Simulation summary

At the r²SCAN+rVV10 level, a (1 0 0)-oriented Sn2WO5 surface (space group P21/c, #14) (O termination above Sn, from the bulk band edges) shows an ionization potential of 5.85 eV.

According to DFT-r2SCAN, the (100) surface of Cd2Si2As3P (space group C2) (ending in half a plane of As over CdSi, from the bulk band edges) has an ionization potential of 5.43 eV.

According to DFT-HSE06, a (0 1 0)-oriented BaZnTe2O7 surface (space group Ama2, #40) (Ba termination above 2 O, from the bulk band edges) has an ionization potential of 5.89 eV.

According to DFT-r2SCAN, a (0 0 1)-oriented PbTi3O7 surface (space group P21/m, #11) (O termination above O and Ti, from the bulk band edges) has an ionization potential of 5.32 eV.

According to DFT-HSE06, the (010) surface of Ca2Mg5Si8O22F2 (space group C2/m) (ending in half a plane of O over Ca, from the bulk band edges) has an ionization potential of 8.59 eV.

According to DFT-HSE06, the (100) surface of zinc-blende BP (space group F-43m) (ending in half a plane of P over B, from the bulk band edges) has an ionization potential of 6.32 eV.

At the r²SCAN+rVV10 level, the (100) surface of ZnAl2Te4 (space group I-4) (ending in 2 Te over ZnAl2, from the bulk band edges) shows an ionization potential of 6.11 eV.

At the DFT-r2SCAN level, the (21-31) surface of Li2MoO4 (space group R-3) (ending in Li over Li and O, from the bulk band edges) shows an ionization potential of 7.42 eV.

At the DFT-r2SCAN level, a (2 1 0)-oriented tetragonal TiSnO3 surface (a half layer of SnO termination above TiO2, from the bulk band edges) shows an ionization potential of 5.38 eV.

At the DFT-HSE06 level, a (0 0 1)-oriented AlTa2O6 surface (space group P42/mnm, #136) (TaO2 termination above AlO2, from the bulk band edges) shows an ionization potential of 5.58 eV.

According to r²SCAN+rVV10, a (1 0 0)-oriented Cs2Ge2Se5 surface (space group C2/c, #15) (Se termination above Se and Cs, from the bulk band edges) has an ionization potential of 5.22 eV.

At the DFT-HSE06 level, a (2 1 0)-oriented rocksalt MgSe surface (a half layer of MgSe termination above MgSe, from the bulk band edges) shows an ionization potential of 5.73 eV.

At the DFT-HSE06 level, the (010) surface of SnB5O7F3 (space group Cmc21) (ending in 2 F over F, from the bulk band edges) shows an ionization potential of 8.49 eV.

At the DFT-HSE06 level, a (0 1 0)-oriented ordered Hg0.5Zn0.5S surface (space group Cm, #8) (HgZnS2 termination above HgZnS2, from the bulk band edges) shows an ionization potential of 6.30 eV.

According to DFT-HSE06, a (1 0 0)-oriented ordered CdTe0.5Se0.5 surface (space group P-4m2, #115) (CdSe termination above CdTe, from the bulk band edges) has an ionization potential of 5.85 eV.

According to DFT-HSE06, a (1 0 1)-oriented C2H3CuN4S surface (space group P21/c, #14) (H (out of NH) termination above H (out of NH), C (out of CHS), HS (out of CHS), N (out of NH), CuCN, N, N (out of NH) and NH, from the bulk band edges) has an ionization potential of 5.16 eV.

According to r²SCAN+U, the (11-1) surface of RbMnF4·H2O (space group C2/c) (ending in H over Rb, from the bulk band edges) has an ionization potential of 5.49 eV.

At the DFT-r2SCAN level, a (1 0 1)-oriented tetragonal CuCr2O4 surface (space group I41/amd, #141) (a half layer of Cr termination above Cu, from the bulk band edges) shows an ionization potential of 4.07 eV.

According to DFT-HSE06, a (2 1 0)-oriented Ca6HfO8 surface (space group Fm-3m, #225) (O termination above 2 Ca (out of Ca2HfO2) and O, from the bulk band edges) has an ionization potential of 5.45 eV.

According to DFT-HSE06, the (103) surface of Cu2MgSnTe4 (space group I-4) (ending in Te over Mg, from the bulk band edges) has an ionization potential of 4.97 eV.

According to DFT-r2SCAN, a (01-12)-oriented 57R-SiC surface (SiC (out of Si3C3) termination above SiC (out of Si4C4), a half layer of Si4C4, Si4C4, Si3C3 (out of Si4C4) and Si3C3, from the bulk band edges) has an ionization potential of 6.14 eV. When SiC (cubic, F-43m) is measured, the ionisation energy is 7 eV (photoemission threshold).

At the DFT-HSE06 level, a (1 3 0)-oriented C10H8N6Se2Zn surface (space group Cmce, #64) (H termination above HSe, 2 C (out of C4H2N), N, C, CH (out of C4H2N), H, N, Zn, HSe, C3HN (out of C4H2N), N, C, N, C3H2N (out of C4H2N), Se (out of HSe), H, N, Zn, N and HSe, from the bulk band edges) shows an ionization potential of 6.35 eV.

At the DFT-r2SCAN level, a (1 0 0)-oriented HfS2 surface (space group P21/m, #11) (2 S termination above Hf, from the bulk band edges) shows an ionization potential of 6.19 eV.

According to DFT-HSE06, a (1 1 1)-oriented antifluorite Mg2Ge surface (space group Fm-3m, #225) (Mg termination above Ge, from the bulk band edges) has an ionization potential of 3.32 eV.